Simulation summary

| crystal | space group | case | method | remark | result |
|---|---|---|---|---|---|
| short-circuited capacitor of tetragonal P4mm PbZr0.5Ti0.5O3(001) with Co-terminated CoAl(001) electrodes | - | 16 cation planes thick, ending in (Zr,Ti)O2 below and PbO above, ordered alloy, CsCl-type CoAl strained to fit the film, abrupt single-domain model, polarized toward the top interface | r2SCAN+rVV10 | the same calculation in HSE06 missed its lab check; sensitive to spin | conduction-band offset from the electrode Fermi level (P away from the interface) 1.42 eV; electron SBH at the interface on the head side of the polarization vector 0.40 eV; hole barrier height for polarization directed away from the interface 1.39 eV; p-type SBH (polarization into the interface) 2.42 eV |
| O vacancy decorated with 2 H atoms in the interfacial region of HfO2/SiO2 on Si0.75Ge0.25(001) strained to Si | - | at a depth of 0.9 Å in a-SiO2 from interface 1, its boundary with the upper Si0.75Ge0.25(001) surface | r2SCAN | one site in one model; not checked against measurements | ΔE(passivation) with H2 molecules as the source or sink of atoms, for εF at midgap in Si0.75Ge0.25 (negative values exothermic) -1.31 eV |
| SiO2(101) (α-cristobalite) with 4.9 F nm⁻² | - | ligand transfer F* + SnCl2 → Cl* + SnFCl, which hands Cl to a top Si atom (originally bonded to 3 O and 1 F), lateral cell area of 1.63 nm² | HSE06-D3(BJ)//r2SCAN+rVV10 | r2SCAN+rVV10 missed its lab check on barriers; a lower path may exist | activation barrier relative to the adsorbed state 1.28 eV; energy of the transition state relative to the isolated reactants 0.69 eV; Ea,rev (from the adsorbed products) 0.52 eV; overall barrier including desorption (largest rise from any state to a later one) 1.35 eV |
| Pt(111) with adsorbed cyclo-CH(O)CH2CH2CHCHCH2CH2CH | - | - | optB88-vdW//rev-vdW-DF2 | the same calculation in rev-vdW-DF2 missed its lab check | formation energy referenced to gas-phase H2O, CH4 and H2 7.27 eV |
| Hf(MeCp)2(NH2) adsorbed on Hf/N-terminated HfN(100) | - | - | r2SCAN+rVV10//rev-vdW-DF2 | the same calculation in rev-vdW-DF2 missed its lab check | ΔEf [Hf(s), CH4(g), NH3(g), H2(g) reference] 9.32 eV |
| palladium cluster (n = 4) on a bare TaN(100) substrate in the distorted cubic phase | - | lowest in energy among the heaped or upright isomers | PBEsol | a soft, vacancy-free slab, unlike the real crystal | shortest Pd-Pd bond length in the cluster 2.55 Å; minimum distance to surface N atoms 2.03 Å; net Bader charge of the cluster -0.90 e; cluster-projected net spin moment, Hirshfeld scheme 0.0 μB; E_adh (vs. isolated cluster at its as-adsorbed geometry, positive if bound) 7.76 eV |
| reaction HF* + O* → OH* + F* on Al/Cu-terminated θ-CuAl2(101) | - | - | rev-vdW-DF2 | - | r(F···H) of the scissile bond in the transition structure 1.03 Å; transition-state H–O distance for the bond being formed 1.48 Å; magnitude of the TS imaginary frequency with the slab atoms held fixed 73 cm-1; Bader charge on the adsorbate in the transition state (net) -1.86 e; ZPE(TS) − ZPE(reactant state) 0.01 eV |
| monoclinic ZrO2 | P21/c | Cl on O's site next to N on O's site, charge +1, spin 1/2, on the O site with 3 Zr at a mean 2.09 Å and the O site with 3 Zr at a mean 2.09 Å, about C1 symmetry, nucleus: Zr with 5 O at 2.05 to 2.19 Å, 1 N at 2.23 Å and 1 Cl at 2.45 Å, 2.23 Å from the atom with the most spin | r2SCAN on HSE06 geometries | this charge is never the stable one | quadrupolar coupling constant of ⁹¹Zr -30.5 MHz; N↑ − N↓ in the atom's Voronoi cell -0.012 electrons |
| magnesium oxide (MgO) | Fm-3m | defect pair of substitutional Li on the Mg site and substitutional Ti on the Mg site (Li_Mg–Ti_Mg), charge 0, spin 1/2, about Cs symmetry, nucleus: O with 1 Ti at 2.09 Å and 5 Mg at 2.12 to 2.13 Å, 2.09 Å from the atom with the most spin, mean of 2 alike | HSE06 | - | smallest-magnitude principal value of the ¹⁷O hyperfine tensor 4.61 MHz; principal component of A(¹⁷O) with the second-largest magnitude 5.10 MHz; ¹⁷O A-tensor eigenvalue of largest magnitude -7.01 MHz; core contribution to the ¹⁷O Fermi contact term 1.88 MHz |
| amorphous multicomponent oxide with In, Ga and Zn cations in a mole ratio of 10:1:1 | - | O atom (bonded to 4 In; 3.79 Å from the defect) at interstitial H (charge -1; as a hydroxyl; nearest metals Ga at 2.7 Å, Zn at 2.7 Å, In at 2.8 Å, In at 3.0 Å and In at 3.2 Å) | HSE06 on r2SCAN geometries | such values missed their lab check; a learned potential made the glass; it may ionize in a larger cell; metals trap two of the electrons, and in HSE06 such forms are almost never as stable as charge +1; includes a lasting rearrangement of the glass | electric quadrupole coupling constant C_Q of the O-17 nucleus -2.49 MHz |
| β-gallium(III) oxide | - | defect pair of substitutional Al on the Ga site and substitutional Fe on the Ga site (Al_Ga–Fe_Ga), charge +1, spin 2, on the Ga site with 6 O at a mean 2.00 Å and the Ga site with 6 O at a mean 2.00 Å, about C1 symmetry, nucleus: Ga with 4 O at 1.82 to 1.90 Å, 3.29 Å from the atom with the most spin | DD-PBE0 on HSE06 geometries | the ground state is unsure; the isotropic part lacks core polarization | ⁶⁹Ga isotropic hyperfine coupling 7.84 MHz; ⁶⁹Ga anisotropic hyperfine parameter b (A∥ = a + 2b) 0.82 MHz |
| Pbca-phase Hf0.5Zr0.5O2:La (La on 6.25% of cation sites) with compensating vacancies on 1.56% and further uncompensated vacancies on 1.56% of O sites | - | 0 GPa, Hf15Zr15La2O62 quasirandom supercell, single configuration | r2SCAN+rVV10 | not checked against measurements | shortest pseudocubic lattice parameter 5.031 Å; bpc (apc ≤ bpc ≤ cpc) 5.103 Å; max(apc, bpc, cpc) 5.266 Å |
| bare (101) surface of anatase TiO2 | - | ordered monolayer of the carboxylic acid C12H25NO2 (R-COOH → RCOO* + H*, R = 11-aminoundecyl, H* on a surface anion), 3.45 molecules per square nanometre, with 2 in the computational cell | optB88-vdW on rev-vdW-DF2 geometries | not checked against measurements | monolayer formation energy per molecule from the uncoated substrate and the vapor (negative values favorable) -2.69 eV |
| monoclinic hafnia | P21/c | defect pair of substitutional W on the Hf site and a Hf-site vacancy (W_Hf–V_Hf), total magnetization (μB): 0 for q = -2, 1 for q = -3 | HISS | such values missed their lab check | relaxation energy in charge state -2, from the equilibrium geometry of charge state -3 1.07 eV; Huang–Rhys factor in charge state -2, starting from the geometry of charge state -3 21; accepting-mode phonon energy ħΩ for charge state -2, along the -2/-3 configuration coordinate 44 meV; relaxation energy in charge state -3, from the equilibrium geometry of charge state -2 1.03 eV; Huang–Rhys factor in charge state -3, starting from the geometry of charge state -2 21; accepting-mode phonon energy ħΩ for charge state -3, along the -2/-3 configuration coordinate 44 meV |
| (110)-oriented Si slab with one Si-H bond per top atom, to which 0.8 HF per nm² is then added | - | recoil ejection of F from the surface, 1.25 nm² slab at 0 K, outermost F launched along the outward normal, 1 bond to substrate Si | r2SCAN molecular dynamics | this method missed its lab check on differences between elements' cohesive energies | recoil ejection threshold 7.06 eV; threshold recoil energy normalized to the frozen-atom removal energy 1.16 |
| Si0.5Ge0.5 (100) (2×1) dimer-reconstructed surface, one H per dimer atom, with 13.1 extra O/nm² | - | recoil ejection of Si(OH)2 from the surface, 1.22 nm² cell, 0 K, initial velocity along the outward normal given to the whole Si(OH)2 unit, which is anchored by 2 Si-O bonds and whose Si sits 1.80 Å below the top atom | PBEsol on r2SCAN geometries | not checked against measurements | unrelaxed removal energy of neutral Si(OH)2 (all atoms fixed) 9.22 eV |
| amorphous In-Zn oxide (In:Zn = 1:3) | - | O atom (bonded to 1 In and 3 Zn; 3.67 Å from the defect) at an O vacancy (charge +2; the missing O was bonded to 1 In and 3 Zn; nearest metals Zn at 2.3 Å, In at 2.3 Å, Zn at 2.6 Å, Zn at 2.7 Å and Zn at 2.7 Å) | r2SCAN | not checked against measurements; a learned potential made the glass; without the cell's charged background, about 0.2 eV higher per unit of positive charge; with the core hole its sign may differ | initial-state O 1s core-level binding energy shift relative to the O average in the defect-free film -0.07 eV; initial-state ΔBE(O 1s) vs. the same atom without the defect 0.01 eV |
| hafnium diboride (HfB2) | P6/mmm | migration of the Re interstitial | RPBE on r2SCAN geometries | not checked against measurements; may not be converged with the cell's size | dissolution energy of Re at the rate-limiting saddle point (reference: bulk rhenium) 14.28 eV |
| adsorbed Ni2 cluster on fully H-capped 4H-SiC(0001) (one Si–H bond per top-layer Si) | - | putative ground state, reactive adsorption included | HSE06+D3(BJ)//r2SCAN+rVV10 | the same calculation in r2SCAN+rVV10 missed its lab check; it reacts with the surface, and a lower structure may well be missing | binding energy per atom relative to isolated adatoms (positive = bound) 0.24 eV; energy released per atom on forming the adsorbed cluster from free gas-phase atoms (positive if exothermic) 2.42 eV |
| intermediate 2 of the F⁻-induced Si-Ge bond cleavage of Si(OH)3-Ge(SiH3)3, a cluster model of SiGe, in water | - | 3 further explicit waters, etchant at 1 mol/L, associative path; at this point: with the bond broken and a new group on the center | ωB97M-V/SMD//B3LYP-D4 | - | IAO charge on the central Si atom 1.99 e; partial charge on the leaving germanium from intrinsic atomic orbital analysis -0.62 e; Wiberg bond order of the new Si–F bond 0.61 |
| a free-standing (-111) film of 6 cation layers cut from monoclinic (P21/c) Hf0.5Zr0.5O2 | - | Hf and Zr in alternate planes, bare, doped with 2 Sc for Hf and 1 O vacancy per 44 Å² cell, dopants in the middle layers | r2SCAN on r2SCAN+rVV10 geometries | not checked against measurements | Sc solution energy with bixbyite Sc2O3 as source and monoclinic HfO2 as sink 0.731 eV per Sc; absolute difference in vacuum-level step between the doped and undoped films 0.17 eV |
| amorphous In-Ga-O with In:Ga = 1:2 | - | O atom (bonded to 3 Ga at 1.85 to 1.94 Å), quenched structure 7, no defects | r2SCAN with semicore states | such values missed their lab check; a learned potential made the glass | electric quadrupole coupling constant C_Q of the O-17 nucleus 6.17 MHz |
| ZB gallium arsenide | - | substitutional Au on the Ga site (Au_Ga), total magnetization (μB): 1 for q = -1, 0 for q = -2 | DD-r2SCAN | such barriers missed their lab check, and real ones can be far lower | classical activation energy for electron capture at charge -1, from the CC diagram 0.49 eV; Marcus barrier for electron capture in charge state -1 0.47 eV; activation barrier for capture of a hole at charge -2, Marcus model 0.95 eV |
| niobium monocarbide (NbC) | Fm-3m | dissolved Ge, chemical potentials bounded by the elemental phases or spontaneous vacancy formation, competing compounds not considered | r2SCAN | not checked against measurements; this route is in doubt | Q_int (equilibrium, Nb-rich, from the most stable site) 7.74 eV; Q_int (equilibrium, C-rich, from the most stable site) 7.81 eV |
| the reaction Si3H8* + Cl* → SiH3SiH2SiH2* + HCl* on Ni-terminated δ-Ni2Si(100) (axes b < a < c) precovered with 5.7 Cl per nm² | - | 1.05 nm² cell | r2SCAN+rVV10//rev-vdW-DF2 | the same calculation in rev-vdW-DF2 missed its lab check on clean surfaces' barriers; an adsorbed state may be short-lived; it may split as it lands; the barrier may be too high, as the path starts above the reactants' lowest state; the layer rearranges into a higher form than its reference, and a lower one may exist; close to its periodic image, so may depend on the cell's size | energy barrier measured from the isolated adsorbed reactants 1.78 eV |
| wurtzite AlN | P63mc | B on Al's site next to Ca on Al's site, charge +1, C1 symmetry, local vibrational mode: the highest of 2, mainly a stretch of N-B | r2SCAN | - | fractional contribution of the defect's boron atom to the kinetic energy of the mode 0.60; modal KE fraction (N neighbour, 1.45 Å from defect B) 0.35; angle of the mode eigenvector to the crystallographic c axis at the defect's boron atom 10 degrees |
| Ni2Al3 | P-3m1 | Ag migration by the vacancy mechanism, on Ni's site, paired with a vacancy of Ni, rich limits set by the pure elements or spontaneous vacancies, ignoring other compounds | RPBE on r2SCAN geometries | the same calculation in r2SCAN missed its lab check; the whole cell distorts, so it may depend on the cell's size; an upper bound; diffusion in real samples may be far faster | diffusion activation energy at the equilibrium vacancy concentration under Ni-rich conditions 4.33 eV; diffusion activation energy at the equilibrium vacancy concentration under Al-rich conditions 2.84 eV |
| Ir(100) with adsorbed cyclo-C(CH2)CHCHCHCH | - | - | detailed balance with unit sticking on r2SCAN+rVV10//rev-vdW-DF2 | the same calculation in rev-vdW-DF2 missed its lab check on binding energies | log10 k_des(200 °C) in s⁻¹ -32.6; log10 k_des(300 °C) in s⁻¹ -23.6; log10 k_des(400 °C) in s⁻¹ -17.3 |
| bare hexagonal La2O3(0001) | - | gain peak (mostly the symmetric C-H stretch of CH3 bonded to N) in the infrared difference spectrum (after less before, reacting groups only, field normal to the surface, 20 cm-1 line width) of the step SiMe3(NMe2) → SiMe3* + NMe2*, 1.2 nm² cell | r2SCAN+rVV10 | such values missed their lab check in r2SCAN+rVV10; the product may have lower forms | harm. freq. 2907 cm-1 |
| zinc-blende GaP | F-43m | interstitial vanadium (V, which isn't a vacancy), in the lowest form on its migration path | HSE06 | not checked against measurements | one third of the trace of the isotropic elastic dipole tensor, Tr(P)/3, in the 0 charge state (positive if the defect expands the lattice) 4.4 eV |
| diamond (carbon) | - | Na on a lattice site (Na_C), charge -1, spin 1, about C2v symmetry, nucleus: Na with 12 C at 1.87 to 2.57 Å, part of the defect, 1.87 Å from the atom with the most spin | DD-PBE0 on HSE06 geometries | - | ²³Na quadrupolar coupling constant CQ -9.13 MHz; N↑ − N↓ in the atom's Voronoi cell 0.102 electrons |
| the aqueous equilibrium [Fe(H2O)6]³⁺ + C5H7NO4²⁻ ⇌ [Fe(C5H8NO4)(OH)(H2O)3]⁺ + 2 H2O | - | ligand, in any protonation state: L-glutamate | ωB97M-V/SMD//B3LYP-D4 with no outer waters | this method missed its lab check; the method's mean absolute error on like measurements is 9.3 log units | log10 of the complex formation constant at 25 °C 33.8; standard reaction free energy ΔG° at 25 °C -193.0 kJ mol⁻¹ |